Calculations on AuCd-type NbPt with PET-OMAD-S (machine-learned potential) yield a ΔH$_{f}$ of -0.7 eV/atom.
Calculations on ZrMn$_{2}$S$_{6}$ (P$\bar{3}$m1, trigonal) with r2SCAN+rVV10 yield a ΔH$_{f}$ of -1.2 eV/atom.
With DFT (LDA), we obtain for Zr$_{2}$CO (R$\bar{3}$m, rhombohedral) a ΔH$_{f}$ of -2.1 eV/atom.
With r2SCAN+rVV10, we obtain for ordered Sn$_{0.5}$Ge$_{0.25}$Si$_{0.25}$ (R3m, rhombohedral) a ΔH$_{f}$ of 0.1 eV/atom.
With SCAN, we obtain for Ba$_{2}$MgS$_{3}$ (P$\bar{3}$m1, trigonal) (remark: doubtful: it includes the strain energy of another functional's geometry) a ΔH$_{f}$ of -2.1 eV/atom.
With PET-OMat-S (machine-learned potential), we obtain for Ti$_{3}$RuCd$_{2}$ (P4/mmm, tetragonal) a ΔH$_{f}$ of -0.2 eV/atom.
With rev-vdW-DF2, we obtain for Au$_{2}$GeSb (R3m, rhombohedral) a ΔH$_{f}$ of 0.0 eV/atom.
Calculations on H$_{2}$AlI$_{5}$ (P1, triclinic) with r2SCAN+D4 yield a ΔH$_{f}$ of -0.6 eV/atom.
With r2SCAN+D3(BJ), we obtain for CdThBr6 (C2/m) a ΔH$_{f}$ of -1.8 eV/atom.
Calculations on BaSrZn (F-43m) with MS-B86bl yield a ΔH$_{f}$ of 0.0 eV/atom.
Calculations on Fe$_{2}$Co (P$\bar{3}$m1, trigonal) with hybrid DFT (HSE06) yield a ΔH$_{f}$ of -0.3 eV/atom.
Calculations on Sr$_{2}$Zn$_{2}$In$_{2}$Cd$_{3}$Ga (C2, monoclinic) with DFT-PBEsol yield a ΔH$_{f}$ of -0.3 eV/atom.